Calculated properties

Task: estimate the rev-vdW-DF2 result for an ordered monolayer of the sulfonic acid C12H26O3S (R-SO3H → RSO3* + ½ H2, R = dodecyl) on bare Mo(110) (4.09 molecules per nm², 2 per cell) (remark: this kind of calculation missed its lab check).
Answer: monolayer thickness (from the uncoated surface's top atom to the molecules', not counting H) 14.3 Å

Q: What does rev-vdW-DF2 give for an ordered monolayer of the silanetriol C18H40O3Si (O-H* + R-Si(OH)3 → O-Si(OH)2R* + H2O, R = octadecyl) on α-Al2O3(0001) (hydroxylated, 15.3 μ-OH/nm²) (coverage 3.41 molecules nm⁻², 2 per surface cell) (remark: this kind of calculation missed its lab check; the silanes aren't cross-linked)?
A: The monolayer thickness (from the uncoated surface's top atom to the molecules', not counting H) is 17.2 Å.

Q: What does rev-vdW-DF2 give for an ordered monolayer of the carboxylic acid C12H25NO2 (R-COOH → RCOO* + ½ H2, R = 11-aminoundecyl) on adsorbate-free Cu(111) surface (coverage 5.21 molecules nm⁻², 2 per surface cell) (remark: this kind of calculation missed its lab check)?
A: The monolayer thickness (from the uncoated surface's top atom to the molecules', not counting H) is 16.0 Å.

Q: What does rev-vdW-DF2 give for an ordered monolayer of the thiol C4H10S (R-SH → RS* + H*, R = butyl, H* on a surface anion) on (-111) face of bare monoclinic HfO2 (coverage 4.58 molecules nm⁻², 2 per surface cell) (remark: this kind of calculation missed its lab check; protons moved, so the layer isn't quite the equation's product)?
A: The monolayer thickness (from the uncoated surface's top atom to the molecules', not counting H) is 5.6 Å.